Calculated properties

- YSc2Fe9 (R-3m): r²SCAN with spin–orbit coupling orbital magnetic moment of yttrium with spins along c -0.008 Bohr magnetons, Y orbital magnetic moment (spin quantization axis along a) -0.006 Bohr magnetons
- TaAu3 (Pmmn, No. 59): r2SCAN meta-GGA Vzz(Ta) -4.82 ×10²¹ V/m², electric field gradient asymmetry η at the tantalum nucleus 0.12, unsigned quadrupole coupling constant (QCC) of Ta 369 MHz, highest-frequency Ta NQR line 79.0 MHz
- Sr2As (I4/mmm): r²SCAN+rVV10 total magnetic moment per atom 0.00 Bohr magnetons per atom
- Bi2Ge3O9 (P6_3/m, No. 176), Ge-site Al, at the allowed chemical potentials that minimize its formation energy: r²SCAN with HSE06 band edges defect formation energy of the 0 charge state for EF at the valence band edge 1.81 eV, defect formation energy of the -1 charge state for EF at the valence band edge 2.74 eV